crystal, space group, theory, remark, undoped conductivity over relaxation time (600 K) [×10¹⁸ per Ω m s], undoped conductivity over relaxation time (900 K) [×10¹⁸ per Ω m s]
hexagonal In₂SrN₂, No. 194, r2SCAN with spin–orbit coupling, "The undoped crystal's own electrons and holes change the coefficient by 10 μV/K or more up to 10¹⁹ per cm³ at 900 K, and the second set's often at heavier doping and lower temperature too. Those values hang on the gap, and on giving electrons and holes the same relaxation time. r2SCAN usually makes a gap too narrow. HSE06 gives these bands a gap of 1.12 eV", 0.011, 0.14